Calculated properties

- amorphous SiO2 surface bearing 4.1 OH groups per nm², reaction [C2F3O2]* + MoCl5 → Cl* + [C2F3O2]MoCl4 at a full inhibitor layer of CF3COOH (bound by CF3COOH + OH* → C2O2F3* + H2O; 3.4 per nm²), less one molecule per cell,, cell footprint 1.45 nm²: rev-vdW-DF2//r2SCAN+rVV10 (remark: not checked against measurements; one patch of a glass that a learned potential made; the slab has a lower form) transition-state energy relative to the separated reactants 1.29 eV, energy barrier with respect to the adsorbed state 1.88 eV, reaction energy from the separated reactants to the adsorbed products -0.07 eV, ΔE_rxn (separated reactants → separated products) 0.10 eV
- clean Ru(0001) surface, reaction [C5H9O2]* + HfCp(NMe2)3 → NMe2* + [C5H9O2]Hf(C5H5)(NMe2)2* (HfCp(NMe2)3 = (cyclopentadienyl)tris(dimethylamido)hafnium) at a full inhibitor layer of pivalic acid (bound by tBuCOOH → C5H9O2* + ½ H2; 3.8 per nm²), less one molecule per cell,, cell footprint 1.57 nm²: optB88-vdW//r2SCAN+rVV10 (remark: not checked against measurements; from a constrained structure, not a true saddle) transition-state energy relative to the separated reactants 1.88 eV, energy barrier with respect to the adsorbed state 2.84 eV